DFT results

HISS predicts that a cubic titanium diselenide(001) slab [Fd-3m] (10.0-Å-thick slab) has an ionization energy of 6.22 eV.
DFT-PBEsol gives tetragonal TiV4Pt5 [P4/mmm] a volume of 14.0 Å³ per atom.
DFT-r2SCAN gives trigonal Ta2Nb2Cr3 [P3m1] a volume of 15.4 Å³ per atom.
r²SCAN+D3(BJ)-ATM predicts that In_Si in monoclinic CaMoSiO5 [C2/c] (1 in every 4 substituted) (remark: doubtful: it includes the strain energy of another functional's geometry) has a substitution energy of 4.77 eV.
DFT-r2SCAN predicts that a tetragonal Na5HCl4(100) slab [I4/mmm] (3.9-Å-thick slab) has a surface energy of 0.33 J/m².
HSEsol gives the (010) surface of ZnVO3 [Cmcm] (5.1 Å film) an ionization energy of 7.00 eV.
DFT-HSE06 gives orthorhombic LiPoSeS [F222] a density of states within about 0.4 eV of the Fermi level of 0.168 states/eV per atom.
DFT-PBEsol gives a tetragonal Mg2PdSn2(001) slab [I4_1/amd] (4.9-Å-thick slab) a surface energy of 0.82 J/m².
DFT (LDA) predicts that an atomically thin sheet of monoclinic TaSnPtS6 [Cm] (2-layer slab) has a work function of 5.59 eV.
DFT-HSE06 predicts that orthorhombic Co2Pt3Cu7 [Cmmm] has a density of states within about 0.4 eV of the Fermi level of 0.223 states/eV per atom, a spin polarisation near the Fermi level of -14.34 % and a largest spin moment on one atom of 2.599 μB.
DFT (LDA) gives a rhombohedral Ag4Al3(11-20) slab [R3m] (7.3-Å-thick slab) (remark: doubtful: it includes the strain energy of another functional's geometry) a surface energy of 1.33 J/m².
DFT-r2SCAN predicts that Co8Fe4SiGe3 [Pm-3m] has a volume of 11.5 Å³ per atom.
DFT-PBEsol predicts that Ca2Pb3As3O12Br [P63/m] has a hole mass (harmonic mean over directions) of 1.196 m_e, a shear modulus (Hill average) of 27.02 GPa, a Young's modulus (Hill average) of 71.06 GPa, an elastic constant C11 of 93.68 GPa, an elastic constant C12 of 33.88 GPa and an elastic constant C13 of 52.12 GPa.
PET-OMat-S (machine-learned potential) gives monoclinic Rh5PtNi2 [Cm] a bulk modulus of 224 GPa.
r²SCAN+rVV10 predicts that a rhombohedral VGaO2(11-20) slab [R-3m] (8.3-Å-thick slab) has a work function of 3.95 eV.
DFT-HSE06 predicts that Au substituting for Ir in Y5Ir3 [P63/mcm] (1 in 12) has a density of states within about 0.4 eV of the Fermi level of 0.606 states/eV per atom.